First-principles data

GW (G0W0 from r²SCAN) gives beta-Y2Si2O7 in C2/m (start: r²SCAN) a computed energy band gap of 7.64 eV.